Computed values

Crystal; Symmetry; System; Method; Mean atomic volume [Å^3/atom]
trigonal InGa3P2Sb2; P3m1, #156; (0001) biaxial strain, ε = +3%; r2SCAN+SOC; 27.1
rhombohedral Ba2AuP; R-3m, #166; -; PET-MAD-S 1.6+D3(BJ) (machine-learned potential); 35.5
ZnCd5Se2Te4; P3m1; -; PBEsol; 31.0
trigonal Ba3O2Te; P-3m1, #164; -; PBEsol; 26.2